Ga7P2As3Sb2 (P1), Be substituting for Ga (site 7 of 7), 1 in 14 by vdW-DF3-opt2 (remark: doubtful: it includes the strain energy of another functional's geometry) → substitutional energy 0.3 eV
yttrium gold silicide (Y2AuSi2) (P4/mbm, no. 127), (100) face, slab thickness = 10.2 Å by r²SCAN → surface energy γ 1.3 J m-2